aqueous cleavage of the Si-Si bond of SiH-Si under the dimer of a nine-atom cage cut from Si(100) and capped with H (a cluster model of silicon) by HF, 3 extra explicit H2O, [etchant] = 1 M, direct route, no adduct; LC-ωPBE-D3(BJ)/SMD//B3LYP-D4 (remark: this method missed its lab check; no saddle was found, so a constrained structure stands in for it); Gibbs energy of the first transition state relative to the separated reactants (Si-F forms, Si-Si breaks and 2 H transfers, 25 °C): 134.9 kJ/mol
gas-phase reaction GeMe3(tBu) → GeHMe3 + Me2C=CH2; CCSD(T)//PBE0-D3(BJ) (remark: not checked against measurements); reaction enthalpy at 298 K: 98.6 kJ/mol